Task: estimate the r2SCAN+rVV10 result for CsLaTe2 [R-3m].
Answer: modulus of the lanthanum nuclear quadrupole coupling e²Qq/h 10.6 MHz, highest-frequency La NQR line 2.28 MHz, EFG Vzz (Te) 0.27 ×10²¹ V/m² and (Vxx − Vyy)/Vzz at the Te site 0.00